Simulation summary

According to N12, monoclinic Zn2SnAs3 (Cm, No. 8) (Cm order) has a DOS near E_F (about ±0.4 eV) of 0.393 states/eV per atom.
At the PBEsol level, monoclinic CuGe2Bi3 (Cc, No. 9) (at 1 GPa) shows a DOS near E_F (about ±0.4 eV) of 0.224 states/eV per atom.
According to r2SCAN+D3(BJ), trigonal TiWS2Se2 (P-3m1, No. 164) has a DOS near E_F (about ±0.4 eV) of 0.247 states/eV per atom, a Voigt–Reuss–Hill shear modulus of 30.30 GPa, a Young's modulus (Voigt–Reuss–Hill average) of 76.05 GPa, an elastic stiffness coefficient c11 of 182.8 GPa, an elastic stiffness coefficient c12 of 54.85 GPa and an elastic stiffness coefficient c13 of 9.05 GPa.
At the r2SCAN level, Cr2NiCu (P4/mmm) shows a DOS near E_F (about ±0.4 eV) of 1.037 states/eV per atom, a largest on-site spin moment of 2.761 μB and an atomic orbital magnetic moment (most magnetic element) of -0.006 μB.
At the rSCAN level, orthorhombic CoNi3Si4 (Pmc2_1, No. 26) (-4.5% biaxial strain in the (001) plane) shows a DOS near E_F (about ±0.4 eV) of 0.269 states/eV per atom.
At the PBEsol+D3(BJ) level, AgTe2O5 (C2/c) shows a DOS near E_F (about ±0.4 eV) of 0.244 states/eV per atom.
According to LDA, NbPd3Ge2 (P63/mmc) (on the lattice of NbNi3Ge2) has a DOS near E_F (about ±0.4 eV) of 0.583 states/eV per atom.
At the BEEF-vdW level, Pt6Cu8SnPb (P-1) (-1.5% biaxial strain in the (001) plane) shows a DOS near E_F (about ±0.4 eV) of 0.327 states/eV per atom.
According to EV93, orthorhombic VCoSi (Pnma, No. 62) (+1.8% shear strain between [100] and [010]) has a DOS near E_F (about ±0.4 eV) of 0.715 states/eV per atom.
At the LDA level, orthorhombic CdSn2S3 (Cmcm, No. 63) shows a DOS near E_F (about ±0.4 eV) of 0.091 states/eV per atom.
At the PBEsol level, monoclinic Mn3Co2Pt3Ni4 (P2/m, No. 10) (+3.38% shear strain between [100] and [010]) shows a DOS near E_F (about ±0.4 eV) of 1.260 states/eV per atom, a DOS spin polarization near E_F of 7.19 %, a largest on-site spin moment of 3.224 μB, an E(ε) − E(0) of 4.808 meV/atom and a σ_shear of 3.795 GPa.
At the AM05 level, rhombohedral Nb6Pt7 (R-3m, No. 166) shows a DOS near E_F (about ±0.4 eV) of 0.855 states/eV per atom.
At the r2SCAN-L level, orthorhombic Pd3Ni4 (Imm2, No. 44) (spins ferromagnetic) shows a DOS near E_F (about ±0.4 eV) of 1.283 states/eV per atom, a DOS spin polarization near E_F of -67.00 % and a largest on-site spin moment of 0.826 μB.
According to PBEsol, hexagonal Ta5Ni (P6_3/mmc, No. 194) has a DOS near E_F (about ±0.4 eV) of 0.916 states/eV per atom.
At the r2SCAN+SOC level, monoclinic Ni4Au2CuAgPb8 (C2/m, No. 12) (at 3 GPa) shows a DOS near E_F (about ±0.4 eV) of 0.519 states/eV per atom.
According to rev-vdW-DF2, trigonal Ti3VSe8 (P-3m1, No. 164) has a DOS near E_F (about ±0.4 eV) of 0.493 states/eV per atom, a DOS spin polarization near E_F of 19.79 % and a largest on-site spin moment of 1.034 μB.
At the r2SCAN level, La4Ni6Pt2SiGe7 (I-42m) shows a DOS near E_F (about ±0.4 eV) of 0.572 states/eV per atom, a Voigt–Reuss–Hill shear modulus of 48.26 GPa, a Young's modulus (Voigt–Reuss–Hill average) of 128.3 GPa, an elastic stiffness coefficient c11 of 150.8 GPa, an elastic stiffness coefficient c12 of 112.8 GPa and an elastic stiffness coefficient c13 of 104.6 GPa.
According to PBEsol, Ca2Sc3S6 (C2/m) has a DOS near E_F (about ±0.4 eV) of 0.288 states/eV per atom, a Voigt–Reuss–Hill shear modulus of 44.99 GPa, a Young's modulus (Voigt–Reuss–Hill average) of 110.3 GPa, a ν_H of 0.226, a polycrystalline longitudinal sound velocity of 6.538 km s⁻¹ and a transverse sound velocity v_t of the polycrystalline aggregate of 3.889 km s⁻¹.
At the HSEsol level, monoclinic WCr10 (C2/m, No. 12) (+0.5% biaxial strain in the (010) plane) shows a DOS near E_F (about ±0.4 eV) of 0.446 states/eV per atom.
According to PBEsol, MnCoNi14 (Amm2) has a DOS near E_F (about ±0.4 eV) of 1.458 states/eV per atom, a DOS spin polarization near E_F of -50.23 % and a largest on-site spin moment of 2.937 μB.
According to r2SCAN+rVV10, CrAu2 (I4/mmm) (+2.4% uniaxial strain along [001]) has a DOS near E_F (about ±0.4 eV) of 0.504 states/eV per atom, a largest on-site spin moment of 3.767 μB, an atomic orbital magnetic moment (most magnetic element) of -0.040 μB, an E(ε) − E(0) of 4.037 meV/atom and a stress along the uniaxial loading direction (positive for tension) of 3.151 GPa.
At the LDA level, Ba4TiRuO8 (Cmmm) (-0.5% uniaxial strain along [010]) shows a DOS near E_F (about ±0.4 eV) of 0.268 states/eV per atom, a DOS spin polarization near E_F of -83.41 % and a largest on-site spin moment of 1.253 μB.
At the HSE06+D3(BJ) level, orthorhombic Hf4Ni4BiSb3 (Pmm2, No. 25) shows a DOS near E_F (about ±0.4 eV) of 0.442 states/eV per atom.
At the HSE12s level, monoclinic NbWCu2Al4 (C2, No. 5) shows a DOS near E_F (about ±0.4 eV) of 0.437 states/eV per atom.